Simulation summary

1. Ta-Al compound Ta3Al, (010)-oriented film, thickness t ≈ 10 Å (ordered-cell indices): DFT-LDA workfunction 5.0 eV
2. WTi2C2Si [P63/mmc], gallium substitutional on silicon, 1/8 substitution: r²SCAN a 3.078 Å, cell parameter along the c axis 17.59 Å, mean distance between the dopant and its 6 nearest neighbours 2.729 Å, lattice volume change on a per-atom basis 0.422 %
3. 2H-NbTe2 [P63/mmc], neutral Nb vacancy, 24-atom cell: rVV10 electronic density of states near the Fermi level (within about 0.4 eV) 0.698 states/eV per atom
4. magnesium cadmium mercury sulfide (MgCdHgS3) [P3m1], gallium substitutional on mercury (site 2 of 2), 1/6 substitution: mTASK (remark: doubtful: the moment doesn't fit the electron count, so bands are partly filled on this k-mesh) total spin moment per cell 0.591 Bohr magnetons, highest spin moment of any atom 0.085 Bohr magnetons
5. Sc-Ag-Zn compound ScAgZn2 [Fm-3m], (110) face, 18.0 Å thick: OFR2 workfunction 3.9 eV
6. cadmium lead tin sulfide (Cd4PbSn3S8) [Pmm2]: r²SCAN (remark: doubtful: the gap is so narrow that the bands may be inverted) electron effective mass 0.25 m_0
7. tin selenide (Sn3Se4) [C2/m], (001) face, 12.4 Å thick: vdW-DF2 workfunction 5.0 eV
8. AgCu2Al [P4mm], (110) surface, 6.5 Å film: HSE (remark: doubtful: the k-mesh, or the interpolation on it, may be too coarse) electronic density of states near the Fermi level (within about 0.2 eV) 0.258 states/eV per atom